First-principles data

Task: estimate the PBEsol on HSE06 geometries result for the point defect P<sub>O</sub> in indium gallium zinc oxide in No. 10 (Ga and Zn ordered in rows, charge 0, spin 1/2, on the O site with 2 Ga and 2 Zn at a mean 2.03 Å, about Cs symmetry, nucleus: O with 1 Zn at 1.97 Å and 3 In at 2.15 to 2.17 Å, 3.03 Å from the atom with the most spin) (remark: this charge is never the stable one).
Answer: Fermi contact hyperfine coupling a<sub>iso</sub> of ¹⁷O -27.0 MHz, electron–nuclear dipolar coupling constant T for ¹⁷O (A∥ = A<sub>iso</sub> + 2T) -7.49 MHz, ¹⁷O quadrupole coupling constant 0.98 MHz and net spin within the atom's Voronoi cell 0.052 electrons